PtAg in R-3m, No. 166, at 7.5 GPa | TPSS | calculated band gap: 0.00 eV